Simulation summary

monoclinic La-Au-Sn compound LaAu₂Sn₂ (P2₁/m, no. 11) | BEEF-vdW (remark: doubtful) | density of states within about 0.2 eV of the Fermi level: 0.414 states/eV per atom
In3GaSe3S (R3m), at 2 GPa | r2SCAN+D3(BJ) | lowest optical phonon at the zone centre (negative if imaginary): 25.10 cm⁻¹